Simulation summary

LaCuZnSi2 [I-4m2] by r²SCAN -> mean Bader charge on lanthanum atoms 1.49 e, mean Bader charge on copper atoms -0.26 e, mean Bader charge on zinc atoms 0.03 e, mean Bader charge on silicon atoms -0.63 e
Y2FeB [R3m] by r2SCAN+rVV10 -> optical absorption per unit volume of a small spherical particle in water between 400 and 700 nm 21 μm²/μm³, optical absorption per unit volume of a small spherical particle in water between 700 and 1350 nm 5.3 μm²/μm³
CuHf5Sb3 [P6_3/mcm, #193] by r²SCAN -> atomic volume 20.1 Å³/atom
Mo8W3Ta [Cmmm, #65] by r²SCAN -> optical absorption per unit volume of a small spherical particle in water between 400 and 700 nm 9.5 μm²/μm³, optical absorption per unit volume of a small spherical particle in water between 700 and 1350 nm 4.4 μm²/μm³
SbOBr [C2/m, #12] by HSE -> calculated Eg 3.02 eV
MgLaGe [P4/nmm, #129] by r²SCAN -> optical absorption per unit volume of a small spherical particle in water between 400 and 700 nm 9.8 μm²/μm³, optical absorption per unit volume of a small spherical particle in water between 700 and 1350 nm 3.3 μm²/μm³
IrRh2Sc4 [R-3m, #166] by r²SCAN -> unscreened plasma frequency 3.60 eV, Fermi-surface rms average of vF 3.74 ×10⁵ m/s, ρ0λ product 15.2 ×10⁻¹⁶ Ω m², lowest plasma frequency ωp 3.48 eV, max. plasma freq. 3.82 eV, resistivity–mean free path product along the best axis 13.5 ×10⁻¹⁶ Ω m²
UP2O7 [P1, #1] by r2SCAN+U -> magnetic moment 0.20 μB/atom
InZn2Pd [P6_3/mmc, #194] by r²SCAN -> zz component of the Pd electric-field-gradient tensor in its principal axis system -4.18 ×10²¹ V/m², palladium electric field gradient (EFG) asymmetry parameter 0.00, magnitude of the Pd quadrupole coupling constant 66.7 MHz, Pd NQR frequency ν_NQR (highest line) 20.0 MHz, zz component of the Zn electric-field-gradient tensor in its principal axis system -3.81 ×10²¹ V/m², zinc electric field gradient (EFG) asymmetry parameter 0.00
CuMn3O8 [R-3m] by r2SCAN+U+rVV10 -> Bader volume averaged over Cu sites 7.3 Å3, Bader volume averaged over Mn sites 6.7 Å3, Bader volume averaged over O sites 12.1 Å3
Al4GaCo2Zr [I4/mmm, #139] by r²SCAN -> G 98.4 GPa, modulus of elasticity 237 GPa, Poisson's coefficient ν 0.20, theoretical density 5.61 g/cc, modulus of hydrostatic compression 133 GPa, universal elastic anisotropy index 0.12
AlAg2La [P6_3/mmc, #194] by r²SCAN -> optical absorption per unit volume of a small spherical particle in water between 400 and 700 nm 27 μm²/μm³, optical absorption per unit volume of a small spherical particle in water between 700 and 1350 nm 7.3 μm²/μm³
PdNi3Ti2HfAs4 [Pm, #6] by r²SCAN -> stiffness matrix element C44 67.3 GPa, stiffness matrix element C55 54.8 GPa, stiffness matrix element C66 78.2 GPa, stiffness matrix element C15 2.7 GPa, stiffness matrix element C25 -0.3 GPa, stiffness matrix element C35 5.3 GPa
NiBiAgF6 [P-31c, #163] by r2SCAN+U -> electron effective mass m* 1.70 m_0
AmFr4O4 [C2/m, #12] by r2SCAN+rVV10 shifted to the HSE06 gap -> calculated optical absorption onset relative to Eg 0.06 eV, direct optical absorption onset E_onset at 10 μm⁻¹ 3.52 eV, coefficient of direct absorption for 589 nm light 1.6 per μm, theoretical maximum power conversion efficiency of a 0.5 μm thick solar cell from direct absorption 23.5 %
Ti2In2MnS6 [C2/m, #12] by r²SCAN -> NN Ti–S separation 2.45 Å, NN Mn–S separation 2.52 Å, NN In–S separation 2.99 Å
K8As2Se [Immm, #71] by r2SCAN+rVV10 -> me* (DOS) 0.21 m_0, conduction-band effective DOS at 300 K 2.4e+18 per cm³, gap to the next-higher conduction band 1.16 eV, effective mass of holes 4.4 m_0, valence-band density-of-states effective mass 7.5 m_0, hole effective density of states (Nv) at 300 K 5.1e+20 per cm³
AuMn4GeN2 [P-6m2, #187] by HSE -> calculated Eg 0.00 eV
C9H10N4O [P-1, #2] by HSE -> calculated Eg 4.48 eV
V2AgAsO8 [P-3m1, #164] by r²SCAN -> me* (DOS) 8.1 m_0, conduction-band effective DOS at 300 K 5.7e+20 per cm³, gap to the next-higher conduction band 0.43 eV, effective mass of holes 7.5 m_0, valence-band density-of-states effective mass 18 m_0, hole effective density of states (Nv) at 300 K 2e+21 per cm³
Bi2Rb2CsBr9 [P-3m1, #164] by r2SCAN shifted to the HSE06 gap with spin–orbit coupling -> long-wavelength index of refraction 2.12, electronic dielectric constant 4.49, n(589 nm) 2.37, optical anisotropy Δn in the long-wavelength limit 0.012, optical anisotropy Δn (589 nm) 0.032, direct optical absorption onset E_onset at 1 μm⁻¹ 2.39 eV
BiSrNa [P-62m, #189] by r2SCAN+rVV10 -> in-plane (ab) hole effective mass 1.4 m_0, hole effective mass along the c axis 0.18 m_0
WGaBa2O6 [R-3m, #166] by r2SCAN+U -> atomic volume 13.7 Å³/atom
YRhPt [Imma] by r²SCAN -> mean Bader charge on yttrium atoms 1.71 e, mean Bader charge on rhodium atoms -0.67 e, mean Bader charge on platinum atoms -1.04 e
IrCo3U2P4 [P-4m2, #115] by r²SCAN -> N(EF) with SOC 0.55 per eV per atom
In4PdTi3 [P4/mmm, #123] by r²SCAN -> NN Pd–In separation 2.83 Å, NN Ti–In separation 2.97 Å
ZrSc3O [P4/mmm, #123] by r²SCAN -> (ρλ)_max (worst transport axis) 20.2 ×10⁻¹⁶ Ω m²
C10H8O6Pb [C2/c, #15] by r2SCAN+rVV10 -> energy above the hull (EAH) 173 meV per atom, cohesion energy 5.19 eV atom⁻¹, theoretical density 2.99 g/cc, spin-orbit-corrected formation energy per atom -0.535 eV atom⁻¹
RuMoB [Pnma, #62] by r²SCAN -> density of states at the Fermi energy 0.42 per eV per atom
Ni12Sn3Si [P4/mmm] by r²SCAN (remark: metallic, and in good metals electrons carry most of the heat) -> B/G ratio 2.13, P-wave velocity VP 5.83 km s⁻¹, shear-wave speed cs 3.14 km s⁻¹, vm 3.50 km s⁻¹, TD 455 K, κL,min 1.3 W/mK
AuPtRh2Ba6 [R3, #146] by r²SCAN -> N(EF) with SOC 0.69 per eV per atom
SnInSr2N [P2_1/m, #11] by HSE -> calculated minimum vertical gap between the valence and conduction bands 0.96 eV, calculated band gap including spin-orbit coupling 0.16 eV, calculated direct gap Eg,dir with spin-orbit coupling included 0.96 eV